Mo (Im-3m), W-H pair (W on Mo's site and interstitial H), 108-site supercell, 3.62 Å apart, sharing 1 host neighbour, H beside 4 Mo; PBEsol on rescaled r²SCAN geometries (remark: not checked against measurements); binding energy (positive if they attract): -0.002 eV
Cu (Fm-3m), Mn-Cl pair (Mn on Cu's site and Cl on Cu's site), 108-site supercell, 2.45 Å apart, on lattice sites 2.53 Å apart, sharing 4 host neighbours; PBEsol on rescaled r²SCAN geometries (remark: the same calculation in r2SCAN missed its lab check on indium's pairs in Cu and Ag); binding energy (positive if they attract): 0.062 eV